Calculated properties

* Ga3AlAs4 (space group R3m), (11-20) surface plane, 8.0-Å-thick slab: r2SCAN (remark: doubtful: it includes the strain energy of another functional's geometry) surface energy 0.75 J/m2
* L12 PtAu3 (space group Pm-3m), (111) surface plane, 7.0-Å-thick slab: PBE surface energy 1.19 J/m2
* Li2HgI4 (space group P-42m): PBE+D3(BJ) formation energy -1.10 eV/atom
* MgHgSeTe (space group P3m1), (11-20) surface, 8.9 Å film: HSEsol ionization potential 6.28 eV
* GaAlO3 (space group R3c), (11-20) surface, 7.3 Å film: MACE-MPA-0 (machine-learned potential) surface energy 1.54 J/m2
* TiGeSi (space group Fdd2), (010) surface, 4.3 Å film: r2SCAN density of states within about 0.2 eV of the Fermi level 0.638 states/eV per atom
* SnSi2Ge3 (space group Pmn21): rev-vdW-DF2 computed band gap 0.22 eV
* B20-type rhodium monogermanide, (001) surface plane, 12.1-Å-thick slab: LDA (remark: doubtful: it includes the strain energy of another functional's geometry) surface energy 1.48 J/m2
* HfZrN2Cl2, neutral N vacancy (next to 3 Hf and 1 Zr) in a sheet, calculated in a cell of 24 atoms: PBEsol height between the outermost atoms 6.181 Å, mean outward shift of the defect site's first shell of neighbours 0.013 Å, largest shift of a host atom 0.117 Å
* lead metastannate (space group Cmcm), (110) surface plane, 12.4-Å-thick slab: PBE ionization potential 5.39 eV
* TiGe2O6 (space group C2/c), (001) surface, 5.2 Å film: PBEsol (remark: doubtful: the result may have an error that comes from the set-up or the analysis) ionization potential 7.58 eV
* InGaS2 (space group R3m), ultrathin sheet, 4-layer slab: PBE+D3(BJ) (remark: doubtful) electron affinity 4.25 eV
* InNbO4 (space group P2/c), Ti substituting for Nb, 1 in 4: r2SCAN lattice constant a 4.831 Å, lattice constant b 5.797 Å, lattice constant c 5.167 Å, mean distance from the doped site to its 6 nearest neighbours 1.985 Å, change in volume per atom -0.584 %
* β-trigermanium tetranitride, Ga substituting for Ge, 1 out of 12: PBE+D3 (remark: doubtful: it includes the strain energy of another functional's geometry) substitution energy 0.95 eV
* WSSe (space group R3m), sheet, 1 layer: PET-OMat-S+D3(BJ) (machine-learned potential) cleavage energy 0.55 J/m2
* NbW2Mo2 (space group Fmmm): MACE-MPA-0 (machine-learned potential) shear modulus (Hill average) 117.5 GPa, Young's modulus (Hill average) 313.0 GPa, Poisson's ratio (Hill average) 0.332, longitudinal speed of sound in a polycrystal 5.938 km/s, transverse speed of sound in a polycrystal 2.978 km/s, elastic Debye temperature 391.8 K
* magnesium monoxide, (001)-cut slab, ~10 Å thick, outermost Mg replaced by Ge: WC computed band gap 1.98 eV
* NbVO5 (space group Cc), neutral Cu interstitial, 28-atom cell, from the pure elements: rev-vdW-DF2 (remark: doubtful: it includes the strain energy of another functional's geometry) formation energy 0.69 eV
* iridium ditelluride (space group C2/m), at a (11-20) biaxial strain of +0.75%: PBE+D3(BJ) lattice constant a 6.874 Å, lattice constant b 3.913 Å, lattice constant c 5.330 Å
* FeCo2 (space group P-3m1), (0001) surface, 6.2 Å film: PBE surface energy 2.17 J/m2
* ScGe2SbS5 (space group P3m1), ultrathin sheet, 2-layer slab: LDA (remark: doubtful) work function 6.67 eV
* TaVH (space group Fdd2), (010) surface plane, 4.5-Å-thick slab: PBE distance between the film's outermost nuclei 3.923 Å, shortest distance between two atoms 1.864 Å
* CaCd2C3N6 (space group C2/m): r2SCAN (remark: doubtful: it includes the strain energy of another functional's geometry) energy of mixing from CaCN2 and CdCN2 in the R-3m structure -0.072 meV/atom
* Na2Au2PbGe (space group Cm), (010) surface plane, 9.3-Å-thick slab: LDA (remark: doubtful: it includes the strain energy of another functional's geometry) surface energy 0.77 J/m2